Compound & Symmetry & Case & lab value & Theory & Remark & Result \\
\hline
MgInSb & R3m, #160 & - & - & PET-OMAD-S (machine-learned potential) & - & cell volume per atom 26.8 Å^3/atom \\
In2S2Se & R-3m, #166 & at the lattice parameters of Sb2S2Se & - & LDA & doubtful: it relaxed to a cell whose proportions differ from the given one's by over 8% & incompressibility 22 GPa \\
Co2PdFe4Mn & Pmmm, #47 & - & - & MACE-MPA-0 (machine-learned potential) & - & cell volume per atom 12.4 Å^3/atom \\
RhCaRbF6 & F-43m, #216 & - & - & GGA-PBEsol & without LO-TO splitting & highest phonon wavenumber at q = 0 (without LO–TO splitting) 563 1/cm \\
Ca2Ru3O8 & C2/m & - & - & GGA-PBEsol & - & a-axis lattice constant 11.18 Å; length of lattice vector b 5.647 Å; c lattice constant 5.364 Å; mass per unit volume 5.389 g/cc; mean nearest-neighbor separation 2.017 Å; lattice angle β of the conventional cell 111.5 deg \\
NiTi2F9 & P-3m1, #164 & - & - & GGA-PBEsol & - & lowest optical phonon frequency at Γ (imaginary shown as negative) 54.25 1/cm \\
IrHf2Si2 & P4/mbm, #127 & +3% [100]/[001] shear strain & - & MS-B86bl & - & calculated E_g 0.00 eV \\
InAs & P6_3mc, #186 & at the lattice parameters of InSb & unstrained InAs (zincblende, F-43m): bulk modulus 60 GPa & r²SCAN & - & incompressibility 17 GPa \\
PdTiSi & Pnma, #62 & - & - & HSEsol & - & cell volume per atom 14.3 Å^3/atom \\
Al5InAs3P3 & P3m1, #156 & at a pressure of 1.5 GPa & - & r²SCAN & - & cell volume per atom 22.1 Å^3/atom \\
cubic ScPb2TaO6 & Fm-3m & - & - & HSE & - & calculated min. direct gap 3.650 eV \\
Sn2Se3 & C2/c & - & - & GGA-PBEsol & - & cell volume per atom 25.9 Å^3/atom \\
Ti8AsP3Sb4 & I4/mmm & - & - & r²SCAN & - & enthalpy of formation -0.65 eV atom⁻¹ \\
Ir2Nb3Zr3 & Pmm2, #25 & +2.25% [100]/[001] shear strain & - & LDA & - & electronic DOS in a window of about ±0.2 eV centered on the Fermi energy 0.851 states/eV per atom \\
ordered Cs0.25Rb0.75GdTe2 & R-3m, #166 & - & - & HSE12 & - & calculated E_g 2.00 eV \\
Cu10AlSn & P-62m & - & - & MACE-MPA-0 (machine-learned potential) & - & enthalpy of formation -0.05 eV atom⁻¹ \\
In2BaB2O7 & Cmcm, #63 & - & - & GGA-PBEsol & - & hole effective mass (harmonic mean over directions) 1.996 m0 \\
Nb5CN4 & R-3m, #166 & - & - & GGA-PBEsol & - & cell volume per atom 10.6 Å^3/atom \\
NiC2N2SeS & Cm, #8 & spin-parallel state & - & LDA+U & - & largest on-site spin moment 1.389 μ_B \\
ordered NbW0.2Mo0.8 & P4/mmm, #123 & - & - & GGA-PBEsol & - & calculated E_g 0.00 eV \\
Sn2Pd3Ni3 & P2_1/m, #11 & +3% [001]/[010] shear strain & - & vdW-DF2 & - & electronic DOS in a window of about ±0.4 eV centered on the Fermi energy 0.671 states/eV per atom \\
Mo4WNb2 & Fmm2, #42 & at a pressure of 6 GPa & - & r²SCAN & - & electronic DOS in a window of about ±0.2 eV centered on the Fermi energy 0.513 states/eV per atom \\
Sn3AlNiCe & Cmcm, #63 & - & - & optB88-vdW+SOC & - & electronic DOS in a window of about ±0.4 eV centered on the Fermi energy 1.309 states/eV per atom \\
BiLiO2 & P4/nmm, #129 & - & - & DD-RSH-CAM & - & lowest photon energy hν with α ≥ 10 μm⁻¹ 2.006 eV; reflectance R at λ = 589 nm 26.90 %; real part of the complex refractive index at 589 nm 2.923; k at 589 nm 0.778; real part of the complex refractive index at 193 nm 1.978; k at 193 nm 1.306 \\